DFT results

Q: What does DFT-r2SCAN give for Pd3CdPb2 (No. 191)?
A: The magnetic moment per atom is 0.0 μB/atom.

Q: What does r²SCAN+rVV10 give for PdGeSe (P21/c)?
A: The magnetic moment per atom is 0.0 μB/atom.